{"formula": "MoZn12", "sg": "#204", "case": "(211) face", "xc": "r²SCAN", "WF [eV]": 4.25}
{"formula": "V5GaC2", "sg": "#71", "case": "(013) face", "xc": "r²SCAN", "WF [eV]": 3.87}